crystal & system & functional & remark & quadrupole coupling C_Q of ¹⁷O [MHz] \\
\hline
low-density amorphous InGaZnO$_{4}$ (5.53 g/cm³) & O atom (bonded to 4 In at 2.09 to 2.21 Å), defect-free, quenched sample 7 & HSE06 on r2SCAN geometries & such values missed their lab check; a learned potential made the glass & -1.68 \\